According to optB88-vdW//rev-vdW-DF2, the reaction Ir(acac)* + O* → Ir(CH3C(O)CC(CH3)O)* + OH* on Ir(211) (acac: acetylacetonate) (remark: the same calculation in rev-vdW-DF2 missed its lab check) has an activation barrier from the separately adsorbed reactants of 1.66 eV.